Simulation summary

| formula | space group | case | theory | shortest Pt–O bond length, q = +2 [angstrom] | off-center distance of the Pt dopant, charge state +2 [angstrom] | shortest Pt–O bond length, q = -4 [angstrom] | off-center distance of the Pt dopant, charge state -4 [angstrom] |
|---|---|---|---|---|---|---|---|
| hafnium zirconate | Cmmm | platinum dopant on a zirconium site | r2SCAN | 1.96 | 0.00 | 1.98 | 1.31 |